Computed values

Compound & System & Functional & Remark & Result \\
\hline
Si(100)-(2×1), with one Cl on each dimer atom & etch step (*Si)2(*SiCl)SiCl + MeOH(g) → (*Si)2(*SiCl)Si(OCH3) + HCl(g) (MeOH replacing Cl), 1.18 nm² cell & r2SCAN+rVV10 & not checked against measurements & adsorption energy E$_{ads}$ before reaction (negative = exothermic) -0.20 eV; net energy change from isolated reactants to isolated products 0.04 eV; energy of the adsorbed products relative to the separated reactants 0.03 eV; E$_{des}$ of the gaseous product 0.01 eV \\
OH-terminated α-cristobalite SiO$_{2}$(101), 4.9 single SiOH/nm² & reaction O-SiMe3* + Sn(NMe2)4 → O-Sn(NMe2)3* + SiMe3(NMe2) (inhibitor's displacement; following O-H* + SiMe3(NMe2) → O-SiMe3* + HNMe2; the grafted Si is bonded to one O of the surface), surface cell area 1.63 nm² & ωB97M-V//r2SCAN+rVV10 & not checked against measurements & E$_{ads}$ before reaction (negative = bound) -1.26 eV; E(separated products) − E(separated reactants) -0.31 eV; reaction energy from separated reactants to separated products, best site found -0.40 eV; reaction energy ΔE, separated reactants → adsorbed products (before desorption) -0.17 eV \\